First-principles data

- AlLiK2P2 (space group No. 72), V_P defect, at the defect's most favorable μ limit: r2SCAN with HSE06 band edges midgap formation energy 1.29 eV
- InCd2AgSe4 (space group No. 121), Sn_In defect, at the defect's most favorable μ limit: r2SCAN+rVV10 with HSE06 band edges midgap formation energy 0.12 eV
- vysotskite (PdS) (space group No. 84), Se_S defect, at the defect's most favorable μ limit: r2SCAN with HSE06 band edges midgap formation energy 0.11 eV
- ordered Ga0.75Al0.25N (space group No. 215), N_Al defect, at the defect's most favorable μ limit: r2SCAN with HSE06 band edges midgap formation energy 8.88 eV
- GaP, Dy_Ga defect, at the defect's most favorable μ limit: r2SCAN with HSE06 band edges (remark: further charges may be stable) midgap formation energy 2.58 eV
- ordered In0.5Al0.5N (space group No. 122), V_N defect, host decomposition products as atomic reservoirs: r2SCAN with HSE06 band edges (remark: further charges may be stable) midgap formation energy 1.73 eV
- AlN (space group No. 136), Eu_Al defect, at the defect's most favorable μ limit: r2SCAN with HSE06 band edges midgap formation energy 2.49 eV
- Ag3TaS4 (space group P-43m), F on S's site, in the growth that favours it most: r2SCAN+rVV10 with HSE06 band edges midgap formation energy 2.28 eV